With rVV10, we obtain for monoclinic C₂H₄N₂Se₂ (P2₁/c) an electron effective mass of 1.10 electron masses. With PET-OMat-S (machine-learned potential), we obtain for tetragonal Hf₂CoRh (P4/mmm) an elastic constant C44 of 52.72 GPa, a Poisson's ratio (Hill average) of 0.370, a longitudinal speed of sound in a polycrystal of 4.147 km/s, a transverse speed of sound in a polycrystal of 1.886 km/s and an elastic Debye temperature of 248.4 K. With SCAN0, we obtain for rhombohedral COTe (R3m) a computed smallest direct gap of 5.014 eV. Calculations on L12 Fe₃Ge (+2% uniaxial strain along [001], other dimensions held) with PBEsol+SOC yield a magnetic moment of 1.57 μB per atom. Experiment gives unstrained Fe3Ge (cubic L1_2 (ε1), Pm-3m) a saturation moment per atom of 1.65 μB (0 K). With DFT (PBEsol), we obtain for Mg2ZrTiO6 (R3) (-2.4% biaxial strain in the (11-20) plane) (remark: doubtful) an electron effective mass of 3.70 electron masses. Calculations on hexagonal La₃Ag₂NiSn₃ (P6̄2m) with r2SCAN meta-GGA yield an elastic constant C33 of 102.8 GPa, an elastic constant C44 of 39.17 GPa, a Poisson's ratio (Hill average) of 0.304, a longitudinal speed of sound in a polycrystal of 3.805 km/s, a transverse speed of sound in a polycrystal of 2.019 km/s and an elastic Debye temperature of 230.2 K. Calculations on tetragonal Al₄GaN₅ (I4̄) with PET-MAD-S 1.6 (machine-learned potential) (remark: without LO-TO splitting) yield a highest zone-center phonon of 728 cm⁻¹. With DFT (PBEsol), we obtain for tetragonal Sc₄CPb₂ (I4/mmm) a volume of 21.0 Å³ per atom. Calculations on Ca5In4Al (P4/mmm) with DFT (PBEsol) yield a bulk modulus of 39 GPa. With r2SCAN+rVV10, we obtain for AgZn5 (Cmmm) (-2.25% uniaxial strain along [010], other dimensions held) a density of states within about 0.2 eV of the Fermi level of 0.271 states/eV per atom, an energy relative to the unstrained cell of 3.707 meV/atom and a uniaxial stress, positive in tension of -3.636 GPa. Calculations on orthorhombic K₂Pd₂CoS₄ (Fmmm) (spins alternating (100) planes) with HSE06 hybrid DFT yield a magnetic moment of 0.00 μB per atom. With DFT (PBEsol), we obtain for hexagonal PuFe₂ (P6₃/mmc) (remark: doubtful: the cells may be in different spin or electronic states, so their differences needn't come from the stated change) a volume of 12.7 Å³ per atom. Calculations on TiCrAlC (P-3m1) with PET-OMat-S (machine-learned potential) yield a bulk modulus of 142 GPa. With vdW-DF2, we obtain for tetragonal La₃CuN₃ (P4/mmm) an elastic constant C33 of 212.0 GPa, an elastic constant C44 of 41.82 GPa, a Poisson's ratio (Hill average) of 0.278, a longitudinal speed of sound in a polycrystal of 5.128 km/s, a transverse speed of sound in a polycrystal of 2.845 km/s and an elastic Debye temperature of 353.3 K. Calculations on InGa2AlSb4 (Aem2) with HSE06 hybrid DFT yield a computed band gap of 0.92 eV. Calculations on monoclinic Ta₂Se₅ (C2/c) with HSE06 hybrid DFT yield a computed smallest direct gap of 0.539 eV. With rev-vdW-DF2, we obtain for monoclinic CuInI₄ (C2/m) a formation energy of -0.61 eV per atom. Calculations on Ti3TaMg2C2 (P3m1) with PBEsol+DMFT yield a largest lasting moment of a d shell in the paramagnet of 0.156 μB, a largest instantaneous moment of a d shell of 1.589 μB and a mass enhancement of the quasiparticles of 1.100. With r2SCAN meta-GGA, we obtain for tetragonal Zr₂InGe (P4/mmm) a formation energy of -0.51 eV per atom. Calculations on Hg2Cd4S3Se3 (P3m1) (+0.8% biaxial strain in the (0001) plane) with GW (G0W0@r2SCAN) yield a computed band gap of 0.78 eV. Calculations on tetragonal Pd₂Ni₂Al (I4/mmm) with PET-OMat-S (machine-learned potential) (remark: without LO-TO splitting) yield a highest zone-center phonon of 293 cm⁻¹. Calculations on rhombohedral CaNiCl₆ (R3̄) with DFT (PBEsol) yield a formation energy of -1.10 eV per atom. Calculations on hexagonal WC (P-6m2) (+2.4% uniaxial strain along [1-100], other dimensions held) with r2SCAN meta-GGA yield a density of states within about 0.2 eV of the Fermi level of 0.137 states/eV per atom, an energy relative to the unstrained cell of 13.14 meV/atom and a uniaxial stress, positive in tension of 16.48 GPa. Calculations on tetragonal NiAu₈ (I4/mmm) with EAM (force field) yield a lowest optical phonon at the zone centre (negative if imaginary) of 60.56 cm⁻¹.